Simulation summary

compound  space group  case  method  N(E) within ~0.2 eV of EF [states/eV per atom]  highest spin magnetic moment among all atomic sites [Bohr magnetons]  maximum absolute local orbital moment [Bohr magnetons]
hexagonal TaCrAlC (10-10)  P63mc  film 5.1 angstroms in thickness  r2SCAN+SOC  0.429  3.046  0.033